Computed values

| formula | space group | case | theory | result |
|---|---|---|---|---|
| Zr$_{3}$TiSe$_{2}$Te$_{6}$ | No. 10 | +1% biaxial strain parallel to (001) | rVV10 | lowest optical phonon at the zone centre (negative if imaginary) 25.93 cm⁻¹ |
| HfGaAl | P4/nmm | - | GGA-PBEsol | lowest optical phonon at the zone centre (negative if imaginary) 70.13 cm⁻¹; resistivity from phonons at 300 K (in the basal plane) 24.62 μΩ cm; resistivity from phonons at 300 K (along c) 19.53 μΩ cm; electron-phonon coupling constant λ 0.331; electrons' mean free path at 300 K 8.361 nm |
| HfSeTe | No. 156 | - | rVV10 | lowest optical phonon at the zone centre (negative if imaginary) 80.27 cm⁻¹ |
| Sn$_{5}$Si$_{2}$C | No. 156 | external pressure of 2 GPa | r²SCAN | lowest optical phonon at the zone centre (negative if imaginary) 32.67 cm⁻¹ |